| Crystal | Symmetry | System | Functional | Remark | Result | expt. |
|---|---|---|---|---|---|---|
| chalcopyrite copper indium diselenide | - | uniaxial [001] strain of -1% | MACE-MPA-0+D3(BJ) (machine-learned potential) | - | frequency of the lowest Γ-point optical mode (negative values denote imaginary frequencies) 52.00 1/cm | - |
| hexagonal Ru$_{2}$B$_{3}$ | No. 194 | biaxial ε$_{∥}$ = -1%, (0001) plane | PET-MAD-S 1.6 (machine-learned potential) | - | frequency of the lowest Γ-point optical mode (negative values denote imaginary frequencies) 107.0 1/cm | - |
| orthorhombic CdCu$_{2}$ZnO$_{4}$ | No. 25 | - | MACE-MPA-0 (machine-learned potential) | - | frequency of the lowest Γ-point optical mode (negative values denote imaginary frequencies) -148.5 1/cm | - |
| trigonal SnSi$_{5}$ | No. 156 | biaxial ε$_{∥}$ = +1.2%, (0001) plane | r²SCAN | - | frequency of the lowest Γ-point optical mode (negative values denote imaginary frequencies) 72.40 1/cm | - |
| SmLaRh2Cu2 | Imm2 | - | PET-OMat-S (machine-learned potential) | - | frequency of the lowest Γ-point optical mode (negative values denote imaginary frequencies) 74.48 1/cm | - |
| rhombohedral CdSiN$_{2}$ | No. 160 | - | PBE+D3 | - | frequency of the lowest Γ-point optical mode (negative values denote imaginary frequencies) 111.8 1/cm | - |
| wurtzite SiGe | P63mc | -1.5% uniaxial strain along [1-100] | PW91 | - | frequency of the lowest Γ-point optical mode (negative values denote imaginary frequencies) 70.12 1/cm | - |
| tetragonal Zr$_{3}$Mn | No. 123 | - | PET-OMat-S (machine-learned potential) | - | frequency of the lowest Γ-point optical mode (negative values denote imaginary frequencies) 75.84 1/cm | - |
| wurtzite magnesia | - | - | GGA-PBEsol | - | frequency of the lowest Γ-point optical mode (negative values denote imaginary frequencies) 192.2 1/cm; ε$_{∞}$ (isotropic average) 3.010 | MgO (Fm-3m): electronic permittivity 2.95 (square of refractive index) |
| orthorhombic Hf$_{3}$TiO$_{8}$ | No. 65 | constrained to the Hf$_{3}$ZrO$_{8}$ lattice | GGA-PBEsol | - | frequency of the lowest Γ-point optical mode (negative values denote imaginary frequencies) -279.4 1/cm | - |
| orthorhombic GeSi$_{5}$ | No. 44 | uniaxial [001] strain of +2% | GGA-PBEsol | - | frequency of the lowest Γ-point optical mode (negative values denote imaginary frequencies) 112.8 1/cm | - |
| monoclinic Li$_{3}$Co$_{2}$NiO$_{6}$ | No. 12 | - | PET-OMat-S (machine-learned potential) | - | frequency of the lowest Γ-point optical mode (negative values denote imaginary frequencies) 165.6 1/cm | - |
| monoclinic TaNSe | No. 14 | - | SevenNet-0 (machine-learned potential) | doubtful: it relaxed to a cell whose proportions differ from the given one's by over 8% | frequency of the lowest Γ-point optical mode (negative values denote imaginary frequencies) 32.78 1/cm | - |
| tetragonal Pb$_{2}$HfTiO$_{6}$ | No. 107 | - | r²SCAN | - | frequency of the lowest Γ-point optical mode (negative values denote imaginary frequencies) -27.30 1/cm | - |
| orthorhombic NbTi$_{3}$Si$_{2}$Ge$_{2}$ | No. 47 | - | PET-OMat-S (machine-learned potential) | - | frequency of the lowest Γ-point optical mode (negative values denote imaginary frequencies) -44.08 1/cm | - |
| hcp nickel | No. 194 | - | EAM (force field) | - | frequency of the lowest Γ-point optical mode (negative values denote imaginary frequencies) 145.3 1/cm | - |